Computed values

## monoclinic Br3 La6 Ni1 Os2 (C2/m, no. 12)
r2SCAN+rVV10 results
absolute value of the nuclear quadrupole coupling constant of osmium: 338 MHz
highest ν_NQR(Os): 169 MHz

## tetragonal Ir4 Rh5 Ta4 (I4/m, no. 87)
DFT-r2SCAN results
absolute value of the nuclear quadrupole coupling constant of iridium: 92.2 MHz
highest ν_NQR(Ir): 50.3 MHz

## monoclinic Au1 Ba6 Pd2 (C2/m, no. 12)
r2SCAN+rVV10 results
absolute value of the nuclear quadrupole coupling constant of gold: 43.8 MHz
highest ν_NQR(Au): 25.0 MHz

## La2Cu (I4/mmm)
DFT-r2SCAN results
absolute value of the nuclear quadrupole coupling constant of copper: 6.86 MHz
highest ν_NQR(Cu): 3.43 MHz

## orthorhombic Cr1 Ir2 Ti3 (Cmmm, no. 65)
DFT-r2SCAN results
absolute value of the nuclear quadrupole coupling constant of iridium: 280 MHz
highest ν_NQR(Ir): 140 MHz

## tetragonal Ag3 Au1 Ba2 In4 (P-4m2, no. 115)
DFT-r2SCAN results
absolute value of the nuclear quadrupole coupling constant of gold: 90.2 MHz
highest ν_NQR(Au): 45.1 MHz

## PdAuGe2 (P-3m1)
DFT-r2SCAN results
absolute value of the nuclear quadrupole coupling constant of gold: 196 MHz
highest ν_NQR(Au): 98.0 MHz
EFG V_zz (Ge): 0.32 ×10²¹ V/m²
absolute value of the nuclear quadrupole coupling constant of germanium: 1.50 MHz
highest ν_NQR(Ge): 0.250 MHz

## orthorhombic Au1 Cu1 Se3 (Pnma, no. 62)
DFT-r2SCAN results
absolute value of the nuclear quadrupole coupling constant of gold: 204 MHz
highest ν_NQR(Au): 112 MHz

## hexagonal Au1 La1 Pd1 (P-62m, no. 189)
DFT-r2SCAN results
absolute value of the nuclear quadrupole coupling constant of gold: 193 MHz
highest ν_NQR(Au): 109 MHz

## monoclinic Ag1 Au2 Fr1 S2 (C2/m, no. 12)
r2SCAN+rVV10 results
absolute value of the nuclear quadrupole coupling constant of gold: 667 MHz
highest ν_NQR(Au): 334 MHz

## K3LiIrO4 (C2/c)
DFT-r2SCAN results
absolute value of the nuclear quadrupole coupling constant of iridium: 1036 MHz
highest ν_NQR(Ir): 519 MHz

## monoclinic Au1 K1 N4 O12 (P2₁/c, no. 14)
DFT-r2SCAN results
absolute value of the nuclear quadrupole coupling constant of gold: 74.9 MHz
highest ν_NQR(Au): 37.8 MHz